{"formula": "monolayer GaSe-type AlS on a polar monolayer of CuInP2S6", "case": "√3×√3 on 1×1 cells, rotated by 30°, the polar layer strained to fit, the polar layer's dipole away from GaSe-type AlS, which lies on its side without the Cu", "xc": "HSE06-D3(BJ) on r²SCAN+rVV10 geometries", "remark": "not checked against measurements", "electrostatic potential step (vacuum above minus below) [V]": -0.495}